DFT results

| Crystal | Case | Functional | Remark | Thermochemical threshold energy at 0 K [eV] |
|---|---|---|---|---|
| gas-phase dissociative electron attachment e⁻ + Ru(PhEt)(chd) → Ru(PhEt)⁻ + chd | PhEt: ethylbenzene, chd: 1,3-cyclohexadiene | ωB97M-V//ωB97X-D3(BJ) | not checked against measurements | 3.20 |
| gas-phase dissociative electron attachment e⁻ + HfMeF → HfF⁻ + CH3 | - | B2GP-PLYP-D3(BJ)//ωB97X-D3(BJ) | not checked against measurements; the spin-orbit correction may lower a closed shell slightly too much | 2.86 |
| dissociative electron capture by AsH(SiH3) in the gas phase giving AsH + SiH3⁻ | - | CCSD(T)//ωB97X-D3(BJ) | not checked against measurements | 1.13 |
| the gas-phase dissociative electron attachment e⁻ + TiCl3(acac) → TiCl3⁻ + acac | acac: acetylacetonato | B2GP-PLYP-D3(BJ)//ωB97X-D3(BJ) | not checked against measurements | 2.11 |
| the gas-phase ion-pair formation e⁻ + RuClBr → RuCl⁺ + Br⁻ + e⁻ | - | r2SCAN-D4//ωB97X-D3(BJ) | not checked against measurements | 8.42 |
| gas-phase ion-pair formation e⁻ + GaBr3(OMe2) → GaBr2(OMe2)⁺ + Br⁻ + e⁻ | - | PBE0-D3(BJ)//ωB97X-D3(BJ) | not checked against measurements | 6.95 |
| the gas-phase dissociative ionization e⁻ + TiF4(py) → TiF3(py) + F⁺ + 2 e⁻ | py: pyridine | ωB97M-V//ωB97X-D3(BJ) | not checked against measurements | 22.64 |
| gas-phase dissociative electron attachment e⁻ + InEt(hmds) → InEt + hmds⁻ | hmds: bis(trimethylsilyl)amido | PBE0-D3(BJ)//ωB97X-D3(BJ) | not checked against measurements | -0.36 |